tetragonal Ni2CoAlC (#123) by DFT-PBEsol => formation enthalpy -0.24 eV atom⁻¹
monoclinic ordered Li2HfSe2.5S0.5 (#6) by DFT-PBEsol => formation enthalpy -1.34 eV atom⁻¹